Computed values

## bond-breaking step RhCl(CO)$_{2}$* → Rh(CO)$_{2}$* + Cl* on boron-precovered rhodium (211), 10.3 B nm⁻², cell cross-section 1.07 nm^2
rev-vdW-DF2 results
Rh-Cl bond length in the transition state (breaking bond): 3.17 Å
imaginary frequency of the transition state (magnitude, rigid slab): 55 cm^-1
q$_{ads}$(TS), net Bader charge: -0.71 e
ΔE$_{ZPE}$‡ for the forward reaction: -0.01 eV

## β-Si$_{3}$N$_{4}$(0001) (F: 6.0 nm⁻², NH: 6.0 nm⁻²), etch step (*N)SiF3 + H(g) → *N• + SiHF3(g) (H• breaking the last Si-N back bond, from the Si side; once the site has reacted with 2 HF), supercell cross-section 1.50 nm²
HSE06-D3(BJ)//r2SCAN+rVV10 with a ωB97M-V cluster correction results
remark: not checked against measurements
initial-state adsorption energy E$_{ad}$ (negative for binding): 0.02 eV
reaction energy from separated reactants to separated products: 0.96 eV
reaction energy ΔE$_{r}$ (free reactants to adsorbed products, desorption excluded): 0.55 eV
desorption energy E$_{des}$ of the volatile product: 0.41 eV

## the reaction chd* → cyclo[CH2CHCHCHCHCH]* + H* on Mo(110) precovered with 10.7 CO per nm², 1.12 nm² cell, chd: 1,3-cyclohexadiene
RPBE//rev-vdW-DF2 results
activation energy (E$_{a}$) relative to the adsorbed reactant state: 3.48 eV

## SiO$_{2}$ (amorphous, surface OH: 4.1 nm⁻²), band of the Si-O stretch of O bonded to C and Si (mixed with the symmetric Si-O stretch of O bonded to two Si; O-C stretch of CH3 bonded to O; 2 modes per cell) at the reacting site after the step O-H* + Si(nPr)(OMe)3 → O-Si(OMe)3* + C3H8, supercell cross-section 1.5 nm²
DFT-PBEsol results
remark: such values missed their lab check in r2SCAN+rVV10; one small patch, and a learned potential made the glass; the product may have lower forms
intensity-weighted mean harmonic frequency: 792 cm^-1

## the gas-phase protolysis ZrF4 + HBr → ZrBrF3 + HF
ωB97M-V//ωB97X-D3(BJ) results
remark: this method missed its lab check on activation energies; the saddle lies below the separated products
enthalpic barrier at 298 K from infinitely separated reactants along the singlet reaction path: 16.6 kJ mol⁻¹

## RhSi (space group Pnma, #62), point defect Cu$_\text{Rh}$
RPBE on r2SCAN geometries results
remark: not checked against measurements
solution energy of Cu relative to bulk Cu and bulk Rh: 1.55 eV

## a-Ga-Zn-O (cation ratio Ga:Zn = 1:2), Ga atom (bonded to 4 O at 1.82 to 1.85 Å), defect-free, melt-quenched sample 6
r2SCAN with semicore states results
remark: such values missed their lab check; a learned potential made the glass; the sign means little, as η is near 1
⁷¹Ga quadrupolar coupling constant C_Q: 11.8 MHz

## amorphous LaAlO3, reaction La-O + HCl → La-Cl + H-O of one molecule with one La-O bond, at one 2.6 Å bond picked for a low product, with the attacked La bonded to 7 O, and the leaving O to 4 La at angles of 97°, 113° and 126° to the bond, in the product
r2SCAN+rVV10 results
remark: a learned potential made the glass; other bonds change too; the molecule falls apart with no barrier
Bader charge on La at the site of attack: 2.17 e
partial charge (Bader) on the leaving O: -1.37 e
atoms-in-molecules (AIM) net charge of the molecule's chlorine: -0.74 e
atoms-in-molecules (AIM) net charge of the transferred hydrogen: 0.62 e

## In-Ga-Zn oxide (amorphous, 5:1:6 metal atomic ratio), In atom (bonded to 5 O; to 6 O without the defect; 3.47 Å from the defect) at interstitial H (charge +1; as a hydroxyl; nearest metals Ga at 2.4 Å, In at 2.6 Å, Zn at 2.9 Å, In at 3.1 Å and In at 3.2 Å)
DFT (r2SCAN) results
remark: such values missed their lab check, which had only other elements; a learned potential made the glass
¹¹⁵In C_Q: 186 MHz
asymmetry parameter η of the electric field gradient tensor: 0.47

## cubic ZnS (F-43m) with Br on 1.56% of the S sites (4.0×10²⁰ cm⁻³), periodic array of neutral dopants, at the undoped r2SCAN lattice, no spin-orbit coupling
DFT (r2SCAN) results
remark: the same calculation in HSE06 missed its lab check
calculated Δ(E$_{C}$ − E$_{V}$) on doping for the host-like band edges: -0.017 eV

## Cl-doped Zn$_{2}$SnO$_{4}$ (P$_{4122}$), 3.12% Cl_O, 1.5×10²¹ cm⁻³, q = 0 dopants repeated periodically, site bonded to 3 Zn and 1 Sn, r2SCAN lattice constants of the undoped host, site point group 1, spin-orbit omitted
LAK on r2SCAN geometries results
remark: not checked against measurements
rms electron–defect scattering matrix element of the dopant multiplied by supercell volume Ω, for q = 0.81 Å⁻¹ at 1.69 eV from the conduction band edge: 19 eV Å³

## bare monoclinic HfO2(001), surface Hf atom (bonded to 6 O; 0.7 Å below the adsorbate-free surface's top heavy atom) beside intact adsorbed Mo(CO)6, coverage 0.95 per nm²
r2SCAN on r2SCAN+rVV10 geometries results
remark: the surface is metastable, as it has a lower form; a bond of the surface opens
Hf Bader charge (ground state): 2.62 e
final-state partial charge on Hf from Bader analysis, including the charge of the core hole: 2.75 e